Sn2S3Se, sheet by PBE+SOC (remark: doubtful) -> electron affinity 5.09 eV
BiSbTe₃, freestanding sheet by PBE+D3(BJ) -> electron affinity 4.27 eV
tungsten disulfide, freestanding sheet by r²SCAN -> electron affinity 4.02 eV
CdSeMoO6, sheet, +0.5% biaxial strain in its plane by HSE06@PBE -> electron affinity 4.60 eV
CoIrCl₆, freestanding sheet, +2.25% equibiaxial in-plane strain by TPSS -> electron affinity 5.45 eV
HfSTe, freestanding sheet, +2.4% equibiaxial in-plane strain by GGA-PBEsol -> electron affinity 4.66 eV
InGaSe₃, freestanding sheet, uniaxial strain ε_yy = -2%, y in-plane and ⊥ shortest lattice vector by LDA (remark: doubtful) -> electron affinity 6.02 eV
ordered PbS₀.₅Se₀.₅, freestanding sheet, +2% equibiaxial in-plane strain by HSE (remark: doubtful) -> electron affinity 2.87 eV
VReS2Se2, sheet, on the lattice of MoReS2Se2 by GGA-PBEsol (remark: doubtful) -> electron affinity 4.65 eV
ordered Hf₀.₅Zr₀.₅TeSe, freestanding sheet, +1.6% equibiaxial in-plane strain by HSE -> electron affinity 4.73 eV
SnSb2S2Te2, sheet by GGA-PBEsol (remark: doubtful) -> electron affinity 4.14 eV
GeSc₂Se₂Te₂, freestanding sheet by GGA-PBE (remark: doubtful) -> electron affinity 4.93 eV
SnS2, sheet by LDA -> electron affinity 5.42 eV
CdTeMoO₆, freestanding sheet, uniaxial strain ε_yy = +3%, y in-plane and ⊥ shortest lattice vector by GGA-PBEsol -> electron affinity 4.86 eV
tin monoxide, freestanding sheet, +3% equibiaxial in-plane strain by GGA-PBEsol -> electron affinity 2.76 eV
BiSbGa₂Te₆, freestanding sheet, +6% equibiaxial in-plane strain by LDA (remark: doubtful) -> electron affinity 4.94 eV
ordered GaTe₀.₅Se₀.₅, freestanding sheet, -1% uniaxial strain along the shortest lattice vector by r²SCAN (remark: doubtful) -> electron affinity 4.17 eV
boron nitride, freestanding sheet by PBE+D3(BJ) -> electron affinity 1.27 eV
TiSn₃S₈, freestanding sheet, using the ZrSn₃S₈ cell parameters by GGA-PBEsol -> electron affinity 6.03 eV
HfSSe, freestanding sheet by GGA-PBE -> electron affinity 5.00 eV
Cr₄S₃OBr₄, freestanding sheet, +1% equibiaxial in-plane strain by GGA-PBEsol (remark: doubtful) -> electron affinity 5.34 eV
TaRhS₄, freestanding sheet by HSE -> electron affinity 5.45 eV
MoSSe, freestanding sheet, uniaxial strain ε_yy = +0.8%, y in-plane and ⊥ shortest lattice vector by GGA-PBE (remark: doubtful) -> electron affinity 4.53 eV
WTeSe, freestanding sheet by r²SCAN -> electron affinity 3.62 eV